First-principles data

At the HSE06 ΔSCF on r²SCAN geometries level, a titanium atom occupying a gallium lattice site in beta-Ga2O3 (C2/m) (charge +1, on the Ga site with 6 O at 1.94 to 2.08 Å, atom: Ga with 4 O at 1.82 to 1.87 Å, 3.3 Å from the defect) (remark: such values missed their lab check, which had only other elements) shows a core-level Ga 2p binding-energy shift (relative to the same site in the perfect crystal) of 0.50 eV and a core-level Ga 2p binding-energy shift (relative to the mean over Ga's sites in the perfect crystal) of 0.54 eV.
At the r²SCAN ΔSCF level, a Ga atom (neighbours O at 1.80, 1.83 and 1.84 Å; H at 1.66 Å; nearest metal Zn at 2.91 Å; 1.66 Å from the defect) at an O vacancy holding one H (charge +1; as H on metal; the missing O was bonded to 1 In, 1 Ga and 1 Zn; nearest metals Ga at 2.0 Å, Zn at 2.0 Å, In at 2.5 Å, Zn at 3.2 Å and In at 3.4 Å) in amorphous form of InGaZnO4 (remark: not checked against measurements; a learned potential made the glass; without the cell's charged background, about 0.2 eV higher per unit of positive charge) shows a core-level Ga 2p binding-energy shift (relative to its element's mean in the defect-free film) of -0.11 eV.
At the r²SCAN ΔSCF level, a Ga atom (neighbours O at 1.87, 1.91, 1.93 and 2.31 Å; H at 1.56 Å; nearest metal Ga at 2.97 Å; 1.56 Å from the defect) at interstitial H (charge -1; as H on metal; nearest metals Ga at 1.6 Å, In at 2.5 Å, In at 2.7 Å, Ga at 3.2 Å and Ga at 3.3 Å) in amorphous In-Ga-Zn oxide (In:Ga:Zn = 3:2:1) (remark: not checked against measurements; a learned potential made the glass; usually not the lowest form at this charge; includes a lasting rearrangement of the glass; without the cell's charged background, about 0.2 eV higher per unit of positive charge) shows a core-level Ga 2p binding-energy shift (relative to its element's mean in the defect-free film) of -0.20 eV.
According to HSE06 ΔSCF on r²SCAN geometries, a Ga atom (with a share of the trapped electrons; neighbours O at 1.88, 1.88 and 1.89 Å; nearest metal In at 2.67 Å; 1.57 Å from the defect) at an O vacancy (charge 0; the missing O was bonded to 1 In, 2 Ga and 1 Zn; nearest metals Ga at 1.6 Å, In at 1.6 Å, Zn at 1.9 Å, Ga at 3.2 Å and Ga at 3.2 Å) in amorphous In-Ga-Zn-O (In:Ga:Zn = 1:2:1) (remark: not checked against measurements; a learned potential made the glass; includes a lasting rearrangement of the glass) has a core-level Ga 2p binding-energy shift (relative to its element's mean in the defect-free film) of -0.43 eV.
At the LAK ΔSCF on r²SCAN geometries level, a Ga atom (neighbours O at 1.80, 1.81, 1.82 and 1.96 Å; nearest metal Ga at 3.02 Å; 2.63 Å from the defect) at interstitial H (charge +1; as a hydroxyl; nearest metals Zn at 2.4 Å, In at 2.6 Å, Ga at 2.6 Å, In at 2.8 Å and In at 3.1 Å) in amorphous In-Ga-Zn-O (In:Ga:Zn = 5:1:3) (remark: not checked against measurements; a learned potential made the glass; without the cell's charged background, about 0.2 eV higher per unit of positive charge) shows a core-level Ga 2p binding-energy shift (relative to its element's mean in the defect-free film) of 0.10 eV.
At the r²SCAN ΔSCF level, a metal with a share of the trapped electrons at an O vacancy (charge 0) in amorphous In-Ga-Zn-O (In:Ga:Zn = 1:1:4) (remark: not checked against measurements; a learned potential made the glass; some sites include a lasting rearrangement of the glass) shows a core-level Ga 2p binding-energy shift (relative to its element's mean in the defect-free film, mean over 8 sites where that is Ga) of -0.30 eV, a core-level Ga 2p binding-energy shift (relative to its element's mean in the defect-free film, lowest of 8 sites where that is Ga) of -0.62 eV, a core-level Ga 2p binding-energy shift (relative to its element's mean in the defect-free film, highest of 8 sites where that is Ga) of 0.00 eV and a scatter (1σ) of the core-level Ga 2p binding-energy shift (over 8 sites where that is Ga) of 0.17 eV.
According to LAK ΔSCF on r²SCAN geometries, a Ga atom (neighbours O at 1.80, 1.83, 1.86 and 2.10 Å; nearest metal In at 2.92 Å; 3.09 Å from the defect) at an O vacancy (charge +2; the missing O was bonded to 2 In and 1 Ga; nearest metals In at 2.5 Å, In at 2.6 Å, Ga at 2.9 Å, Ga at 3.1 Å and In at 3.5 Å) in amorphous indium-gallium oxide (3:1 In:Ga) (remark: not checked against measurements; a learned potential made the glass; without the cell's charged background, about 0.2 eV higher per unit of positive charge) has a core-level Ga 2p binding-energy shift (relative to its element's mean in the defect-free film) of 0.32 eV.
According to r²SCAN ΔSCF, a Ga atom (neighbours O at 1.81, 1.84, 1.93 and 2.14 Å; H at 1.72 Å; nearest metal Ga at 2.78 Å; 1.72 Å from the defect) at an O vacancy holding one H (charge +1; as H on metal; the missing O was bonded to 4 Ga; nearest metals Ga at 1.8 Å, Ga at 2.0 Å, Ga at 2.2 Å, Ga at 2.2 Å and Ga at 3.3 Å) in amorphous indium-gallium oxide (1:2 In:Ga) (remark: not checked against measurements; a learned potential made the glass; without the cell's charged background, about 0.2 eV higher per unit of positive charge) has a core-level Ga 2p binding-energy shift (relative to its element's mean in the defect-free film) of 0.03 eV.